Simulation summary

Within PET-OMAD-S (machine-learned potential), CaSnO3 (Pm-3m) (on the lattice of CaTiO3) is found to have a wavenumber of the lowest-lying optical phonon at the Brillouin zone centre (negative if imaginary) of -93.85 cm^-1.